Ba7As3N2 [I4/mmm, no. 139] by r²SCAN => calculated density 5.160 g/cc, avg. NN distance rNN 2.903 angstrom, lattice constant a 5.264 angstrom, c-axis lattice parameter 28.20 angstrom, d_avg (As site to first-shell neighbours) 3.674 angstrom
Mg4NiRhFe2Sb4 [I222, no. 23] by PBEsol => calculated density 6.411 g/cc, avg. NN distance rNN 2.643 angstrom, lattice constant a 5.900 angstrom, lattice constant b 6.037 angstrom, c-axis lattice parameter 12.47 angstrom, mean bond length between the Fe site and its 12 nearest neighbours 2.790 angstrom
VSi2C3 [Cmc21] by r²SCAN => calculated density 3.655 g/cc, avg. NN distance rNN 1.896 angstrom, lattice constant a 3.115 angstrom, lattice constant b 16.64 angstrom, c-axis lattice parameter 5.019 angstrom, mean bond length between the V site and its 4 nearest neighbours 1.984 angstrom
LaZnNb2O7Cl [P4/mmm, no. 123] by r²SCAN => calculated density 5.032 g/cc, avg. NN distance rNN 2.050 angstrom, lattice constant a 3.867 angstrom, c-axis lattice parameter 11.86 angstrom, mean bond length between the Zn site and its 2 nearest neighbours 1.875 angstrom
Cu2CdSnSe4 [Fmm2, no. 42] by r²SCAN => calculated density 5.691 g/cc, avg. NN distance rNN 2.472 angstrom [experiment: Cu2CdSnSe4 (stannite, I-42m): density 5.77 g/cm³ (298 K)]
ZnGeF6 [P-31c] by r²SCAN => calculated density 4.563 g/cc, avg. NN distance rNN 1.837 angstrom, lattice constant a 4.838 angstrom, c-axis lattice parameter 9.048 angstrom, mean bond length between the Zn site and its 6 nearest neighbours 2.031 angstrom
Fr4CuBr3 [Cmmm, no. 65] by r²SCAN => calculated density 4.767 g/cc, avg. NN distance rNN 3.724 angstrom, lattice constant a 10.60 angstrom, lattice constant b 14.92 angstrom, c-axis lattice parameter 5.266 angstrom, mean bond length between the Cu site and its 6 nearest neighbours 3.736 angstrom
Nb2CoRu3 [Cmmm, no. 65] by r²SCAN => calculated density 10.55 g/cc, avg. NN distance rNN 2.636 angstrom, lattice constant a 3.854 angstrom, lattice constant b 11.99 angstrom, c-axis lattice parameter 3.734 angstrom, mean bond length between the Ru site and its 12 nearest neighbours 2.733 angstrom
Mg2Ti3O8 [C2/m, no. 12] by r²SCAN => calculated density 3.772 g/cc, avg. NN distance rNN 1.951 angstrom, lattice constant b 5.924 angstrom, mean bond length between the Ti site and its 6 nearest neighbours 1.959 angstrom
CoNi2Ag3Sn6 [Pm, no. 6] by PBEsol => calculated density 8.836 g/cc, avg. NN distance rNN 2.720 angstrom, lattice constant a 7.330 angstrom, lattice constant b 3.067 angstrom, c-axis lattice parameter 10.48 angstrom, conventional unit cell angle β 104.8 degrees
Rb4ZrTiAs4 [I222, no. 23] by HSE06 => calculated density 3.616 g/cc, avg. NN distance rNN 2.912 angstrom, lattice constant a 6.750 angstrom, lattice constant b 7.619 angstrom, c-axis lattice parameter 13.94 angstrom, mean bond length between the As site and its 2 nearest neighbours 2.544 angstrom
W2VS4Se2 [P3m1], spins alternating (10-10) planes by rev-vdW-DF2 => calculated density 6.821 g/cc, avg. NN distance rNN 2.436 angstrom
Nb2WVSe8 [Cmmm, no. 65] by r²SCAN => calculated density 6.406 g/cc, avg. NN distance rNN 2.516 angstrom, lattice constant a 8.774 angstrom, lattice constant b 8.813 angstrom, c-axis lattice parameter 7.055 angstrom, mean bond length between the Se site and its 3 nearest neighbours 2.546 angstrom
Sc2Ag2Cu2CdIn [P-4m2, no. 115] by r²SCAN => calculated density 7.784 g/cc, avg. NN distance rNN 2.833 angstrom, mean bond length between the Cd site and its 8 nearest neighbours 2.831 angstrom
As4Te3 [R-3m, no. 166] by r2SCAN+D3(BJ) => calculated density 6.344 g/cc, avg. NN distance rNN 2.772 angstrom, lattice constant a 3.986 angstrom, c-axis lattice parameter 38.95 angstrom, d_avg (Te site to first-shell neighbours) 2.887 angstrom
MgZnSiO4 [Cm, no. 8] by r²SCAN => calculated density 4.229 g/cc, avg. NN distance rNN 1.826 angstrom, lattice constant a 10.81 angstrom, lattice constant b 2.909 angstrom, c-axis lattice parameter 4.881 angstrom, conventional unit cell angle β 111.5 degrees
TiSi [P213, no. 198] by r²SCAN => calculated density 4.136 g/cc, avg. NN distance rNN 2.577 angstrom, lattice constant a 4.959 angstrom, mean bond length between the Ti site and its 13 nearest neighbours 2.838 angstrom [experiment: TiSi (orthorhombic, Pnma): density 4.34 g/cm³ (printed as specific gravity)]
Ni5CuGe2 [R-3m, no. 166] by r²SCAN => calculated density 9.298 g/cc, avg. NN distance rNN 2.427 angstrom, lattice constant a 3.986 angstrom, c-axis lattice parameter 19.56 angstrom, mean bond length between the Ge site and its 8 nearest neighbours 2.443 angstrom
NaAgO2 [Pmmm, no. 47] by HSE06 => calculated density 5.095 g/cc, avg. NN distance rNN 2.143 angstrom, lattice constant a 2.886 angstrom, lattice constant b 3.295 angstrom, c-axis lattice parameter 5.582 angstrom, mean bond length between the Na site and its 10 nearest neighbours 2.668 angstrom
Sc3SiSe2 [C2/m, no. 12], chemically ordered, C2/m by r²SCAN => calculated density 4.306 g/cc, avg. NN distance rNN 2.691 angstrom, lattice constant a 6.705 angstrom, lattice constant b 11.60 angstrom, c-axis lattice parameter 6.745 angstrom, conventional unit cell angle β 109.3 degrees
Ni5Al4Ge [P4/mmm, no. 123] by PBEsol => calculated density 6.646 g/cc, avg. NN distance rNN 2.482 angstrom, lattice constant a 2.896 angstrom, c-axis lattice parameter 14.12 angstrom, d_avg (Ni site to first-shell neighbours) 2.576 angstrom
CrNiGe [P63/mmc, no. 194] by PBEsol (remark: not the ground state) => calculated density 8.443 g/cc, avg. NN distance rNN 2.406 angstrom, lattice constant a 4.034 angstrom, c-axis lattice parameter 5.117 angstrom, mean bond length between the Ni site and its 11 nearest neighbours 2.550 angstrom
AgAuZnSiS4 [I-4, no. 82] by HSE06 => calculated density 5.258 g/cc, avg. NN distance rNN 2.268 angstrom, lattice constant a 5.299 angstrom, c-axis lattice parameter 11.84 angstrom, mean bond length between the S site and its 4 nearest neighbours 2.397 angstrom
MoTiSn2Se8 [C2/m, no. 12] by r²SCAN => calculated density 5.506 g/cc, avg. NN distance rNN 2.587 angstrom, lattice constant a 13.00 angstrom, lattice constant b 7.886 angstrom, c-axis lattice parameter 7.067 angstrom, conventional unit cell angle β 122.5 degrees
Mo4GaTe4Se4 [F-43m, no. 216], biaxial ε∥ = -1.5%, (001) plane by PBEsol => calculated density 7.274 g/cc, avg. NN distance rNN 2.493 angstrom, shortest bond length from Te to its first coordination sphere 2.526 angstrom, longest Te bond length in the first coordination shell 2.526 angstrom, strain along the (001) plane normal 1.440 %
Mn8Sn [I4/mmm, no. 139] by PBEsol => calculated density 9.009 g/cc, avg. NN distance rNN 2.314 angstrom, lattice constant a 7.591 angstrom, c-axis lattice parameter 3.571 angstrom, mean bond length between the Mn site and its 12 nearest neighbours 2.517 angstrom
GeH2Br2 [C2/c] by r2SCAN+D3(BJ) => calculated density 3.467 g/cc, avg. NN distance rNN 1.833 angstrom, lattice constant a 13.48 angstrom, lattice constant b 4.518 angstrom, c-axis lattice parameter 15.73 angstrom, conventional unit cell angle β 110.4 degrees
NbSe2 [Fmm2, no. 42] by r2SCAN+D3(BJ) => calculated density 6.235 g/cc, avg. NN distance rNN 2.597 angstrom, lattice constant a 3.469 angstrom, lattice constant b 12.91 angstrom, c-axis lattice parameter 5.966 angstrom, mean bond length between the Se site and its 4 nearest neighbours 2.780 angstrom [experiment: NbSe2 (2H, P63/mmc): density 6.3 g/cm³]
LaPd4Zn [P-6m2, no. 187] by r²SCAN => calculated density 9.518 g/cc, avg. NN distance rNN 2.728 angstrom, lattice constant a 5.457 angstrom, c-axis lattice parameter 4.262 angstrom, shortest distance between palladium and a neighbouring atom 2.639 angstrom
Ti5Ga [Cmmm, no. 65] by PBEsol => calculated density 5.333 g/cc, avg. NN distance rNN 2.810 angstrom, lattice constant a 3.982 angstrom, lattice constant b 12.19 angstrom, c-axis lattice parameter 3.966 angstrom, d_avg (Ti site to first-shell neighbours) 2.936 angstrom
CoSn [P21/c, no. 14] by PBEsol => calculated density 9.730 g/cc, avg. NN distance rNN 2.572 angstrom, lattice constant a 4.912 angstrom, lattice constant b 4.909 angstrom, c-axis lattice parameter 5.886 angstrom, conventional unit cell angle β 121.3 degrees
Pb2Se3 [C2/c, no. 15] by PBEsol => calculated density 8.010 g/cc, avg. NN distance rNN 2.759 angstrom, lattice constant a 9.925 angstrom, lattice constant b 6.457 angstrom, c-axis lattice parameter 8.984 angstrom, conventional unit cell angle β 110.3 degrees